First-principles data

* ZrCl4 adsorbed on fluorinated wurtzite ZnO(10-10), with 11.9 F per nm², coverage 0.75 per nm², intact: r²SCAN+rVV10 (remark: the surface is metastable, as it has a lower form; at best metastable, as a reacted form is lower in r2SCAN+rVV10; a bond of the surface opens) min. d(Cl–Zn), adsorbate Cl to surface Zn 2.31 Å, min. d(Zr–O), adsorbate Zr to surface O 2.04 Å, min. d(Zr–F), adsorbate Zr to surface F 2.00 Å, largest adsorption-induced change in Zr-Cl bond length 0.387 Å
* adsorbed SiCl4 on amorphous InGaZnO4 at an OH coverage of 6.9 groups per nm², coverage 0.86 per nm², intact: r²SCAN+rVV10 (remark: one small patch, and a learned potential made the glass; the surface is metastable, as it has a lower form; at best metastable, as a reacted form is lower in r2SCAN+rVV10) min. d(Cl–Zn), adsorbate Cl to surface Zn 2.50 Å, min. d(Si–O), adsorbate Si to surface O 1.77 Å, shortest donor-H-to-acceptor distance in O-H···Cl hydrogen bonds from the surface 2.45 Å, largest adsorption-induced change in Si-Cl bond length 0.305 Å